Computed values

According to rev-vdW-DF2, the reaction Si2H6* → 2 SiH3* on Ru/Si-terminated CsCl-type RuSi(110) precovered with 14.4 Si per nm² (in-plane cell area 0.97 nm²) (remark: not checked against measurements; the surface itself rearranges) has a ΔrE for separately adsorbed species of -0.62 eV.
At the RPBE//r²SCAN+rVV10 level, the etch step *TaF2 + *F → TaF3(g) (the Ta is an adatom, and takes F from the terrace) on (110) surface of tantalum carrying 3.3 F per nm² on the terrace (surface area of 1.23 nm² per cell) (remark: not checked against measurements; a structure isn't fully relaxed) shows an energy change of reaction through to fully separated products of 3.02 eV, a product desorption energy of 2.09 eV and an energy to desorb the gaseous product from its lowest-energy adsorbed form found of 2.57 eV.
According to RPBE//rev-vdW-DF2, the reaction Hf(MeCp)2N* + H* → Hf(MeCp)N* + MeCpH* on Hf/N-terminated HfN(100) (MeCpH: 1-methylcyclopentadiene) (remark: this method puts whole depositions too far uphill; an adsorbate's ring lies on the surface, and has nearly left its metal) has a ΔrE for separately adsorbed species of 0.54 eV.
According to RPBE//r²SCAN+rVV10, the reaction O-H* + O-GeI3* → (O)2GeI2* + HI (later ligand exchange; following O-H* + GeI4 → O-GeI3* + HI; the grafted Ge is bonded to one O of the surface) on amorphous SiO2 with 4.1 OH per nm² (1.45 nm² cell) (remark: not checked against measurements; one patch of a glass that a learned potential made) has a net reaction energy to the desorbed, separated products of 0.80 eV, a reaction energy, final state = products on the surface before desorption of 1.03 eV and a desorption energy of the gaseous product of -0.23 eV.
According to optB88-vdW//rev-vdW-DF2, the dissociation of Si3H8* into SiH3SiH2SiH2* and H* on the Si-terminated C54 TiSi2(111) surface precovered with 5.9 I atoms/nm² (in-plane cell area 1.36 nm²) (remark: not checked against measurements; it may split as it lands; the surface itself rearranges; an adsorbed state may be short-lived; the layer has a lower arrangement that the search missed) has a ΔrE for separately adsorbed species of -0.15 eV.
At the r²SCAN+rVV10//rev-vdW-DF2 level, the reaction H2* + Cl* → HCl* + H* on Al-terminated D023-ZrAl3(110) (remark: not checked against measurements) shows a ΔrE for separately adsorbed species of 1.38 eV.
At the r²SCAN+rVV10//rev-vdW-DF2 level, the reaction Al(C2H5)2* + CuCl* → Al(C2H5)2Cl* + Cu* on Al/Cu-terminated η2-CuAl(001) (axes b < c < a) (remark: this method puts whole depositions too far uphill) shows a ΔrE for separately adsorbed species of 0.15 eV.
At the RPBE//rev-vdW-DF2 level, Al(CH3)3(ads) → Al(CH3)2(ads) + CH3(ads) on the Al-terminated (110) surface of Al3Ta at a N(CH3)2 precoverage of 3.6 nm⁻² (in-plane cell area 1.4 nm²) (remark: this method puts whole depositions too far uphill; it may split as it lands; the layer rearranges into a higher form than its reference, and a lower one may exist) shows a ΔrE for separately adsorbed species of 0.49 eV.
According to RPBE//rev-vdW-DF2, adsorbed N2H4 → adsorbed NH2NH + adsorbed H on Ir(111) bearing 2.5 Me-amd ligands per nm² (1.61 nm² cell, Me-amd: N,N'-dimethylacetamidinate) (remark: not checked against measurements) has a ΔrE for separately adsorbed species of 0.05 eV.
At the r²SCAN on r²SCAN+rVV10 geometries level, the reaction Si-Si + HCl → Si-Cl + H-Si of one molecule with one Si-Si bond in hydrogenated silicon-rich silicon nitride (SRN, a-SiN:H, H atomic fraction 13%) represented by Si52N56H16 (at a single 2.43 Å bond chosen to give a low transition state, with the attacked Si bonded to 3 N and 1 Si and the departing Si bonded to 1 H, 2 N and 1 Si at 106°, 110° and 117° to the bond) (remark: the same calculation in r2SCAN+rVV10 missed its lab check on reaction energies; the glass is a bond-switching model; other bonds change too; the attacked bond doesn't fully break) shows a ΔrE relative to the infinitely separated molecule and glass, negative if exoergic of 0.50 eV.
According to r²SCAN+rVV10, the reaction GeCl3* → GeCl2* + Cl* (decomposition of an adsorbed fragment; the group's Cl moves to a surface Ge atom that is two bonds from its site, and its Ge atom bonds to a surface Ge atom that is two bonds from its site) at the two atoms of one dimer (Ge-GeCl3 and Ge-Cl) on (001)-(2×1) surface of Si with a Ge surface layer one atom thick, clean away from the reaction site (A = 2.36 nm² per surface cell) (remark: not checked against measurements) has a reaction energy to the product at the most stable site found of -0.47 eV.
According to rev-vdW-DF2 on r²SCAN+rVV10 geometries, the reaction Si-O + HBr → Si-Br + H-O of one molecule with one Si-O bond in a-SiOC (9 at.% C, H-free, Si42C10O64 supercell) (minimum over the sampled bonds of this type) (remark: the same calculation in r2SCAN+rVV10 missed its lab check on reaction energies; the glass is a bond-switching model) has a ΔrE relative to the infinitely separated molecule and glass, negative if exoergic of -0.72 eV.